Q: What does r²SCAN+SOC give for SrAg2GaGe (space group I4mm, tetragonal)?
A: The density of states within about 0.2 eV of the Fermi energy is 0.369 states/eV per atom.

Task: estimate the DD-r²SCANH result for Sr6GeO8 (space group Fm-3m, cubic).
Answer: calculated minimum direct band gap 4.355 eV

Task: estimate the DFT-PBEsol result for BeMgSn2As4 (space group I-4, tetragonal).
Answer: electron effective mass m* 0.06 m_0

Q: What does DFT-PBEsol give for Sr2TaNbO7 (space group Cm, monoclinic) (-4.5% isotropic strain within the (001) plane)?
A: The static ε_r is 9.3.

Task: estimate the vdW-DF2 result for Sr2IrZn (space group Amm2, orthorhombic).
Answer: density of states within about 0.2 eV of the Fermi energy 0.503 states/eV per atom and avg. Fermi velocity v_F 4.226 10⁵ m/s

Q: What does hybrid DFT (HSE06) give for palladium silicide (space group Immm, orthorhombic)?
A: The density of states within about 0.2 eV of the Fermi energy is 0.249 states/eV per atom and the avg. Fermi velocity v_F is 10.70 10⁵ m/s.

Task: estimate the MACE-MPA-0 (machine-learned potential) result for VRuIrGa (space group F-43m, cubic) (at 3 GPa).
Answer: volume per atom 13.6 Å^3/atom

Q: What does DFT (r2SCAN) give for double perovskite Sr2AlTaO6 (space group Fm-3m) (+3% biaxial strain in the (110) plane, other dimensions held)?
A: The static ε_r is 35.8.
Measurements on unstrained Sr(Al0.5Ta0.5)O3 (cubic, Fm-3m) find a static permittivity of 11.78 (ordered).

Task: estimate the r²SCAN+D3(BJ) result for ordered BaSe0.75Te0.25 (space group I4/mmm, tetragonal) (+1% [110] uniaxial strain).
Answer: energy relative to the unstrained structure 0.534 meV/atom and uniaxial normal stress (compression negative) 0.451 GPa

Q: What does DFT (r2SCAN) give for ZrVW2N2 (space group Amm2, orthorhombic)?
A: The density of states within about 0.2 eV of the Fermi energy is 0.553 states/eV per atom, the direction-averaged ω_p is 3.682 eV and the (ρλ)_avg over directions is 13.11 10⁻¹⁶ Ω m².

Q: What does DFT-PBEsol give for NiTeSe (space group P3m1, trigonal)?
A: The resistivity–mean free path product in the basal plane is 13.55 10⁻¹⁶ Ω m² and the out-of-plane (c-axis) ρλ product is 13.68 10⁻¹⁶ Ω m².

Task: estimate the DFT-PBEsol result for La2AgSi (space group Fm-3m).
Answer: formation energy from the elements -0.43 eV per atom

Task: estimate the DFT (r2SCAN) result for Hf6PtAl2 (space group P-62m, hexagonal) (at 6 GPa).
Answer: change in cell volume -4.168 %

Task: estimate the GW (G0W0 from PBE) result for Ca3NSb (space group Pm-3m).
Answer: calculated energy band gap 0.98 eV

Q: What does r²SCAN+D3(BJ) give for VReS3Se (space group P3m1, trigonal)?
A: The calculated energy band gap is 0.00 eV.

Task: estimate the DFT (LDA) result for Cd2MgSe2Te (space group Immm).
Answer: density of states within about 0.2 eV of the Fermi energy 0.147 states/eV per atom

Q: What does GW (G0W0 from HSE06) give for CsYIn2I6 (space group R3, rhombohedral)?
A: The calculated energy band gap is 4.05 eV.

Task: estimate the DFT (r2SCAN) result for Mg4SSe3 (space group Cm).
Answer: calculated minimum direct band gap 3.456 eV

Task: estimate the hybrid DFT (HSE06) result for Re2CoSn3 (space group Cmmm, orthorhombic) (using the Mn2CoSn3 cell parameters) (remark: doubtful: the cells may be in different spin or electronic states, so their differences needn't come from the stated change).
Answer: density of states within about 0.2 eV of the Fermi energy 0.418 states/eV per atom

Task: estimate the TASK result for ordered Mg0.5Hg0.5S0.75Se0.25 (space group R3m, rhombohedral) (-3% isotropic strain within the (11-20) plane).
Answer: calculated energy band gap 1.14 eV

Q: What does DFT (LDA) give for LaCuSb (space group P6_3/mmc, hexagonal)?
A: The formation energy from the elements is -0.79 eV per atom.

Q: What does PBEsol+D3(BJ) give for alpha-nitrogen (N)?
A: The volume per atom is 23.2 Å^3/atom.

Task: estimate the PBEsol+DMFT result for LuCoPO (space group P4/nmm, tetragonal).
Answer: calculated energy band gap 0.00 eV

Task: estimate the DFT (LDA) result for quicklime (+0.8% isotropic strain within the (111) plane).
Answer: energy relative to the unstrained structure 1.291 meV/atom and mean in-plane normal stress in the tension-positive convention 2.046 GPa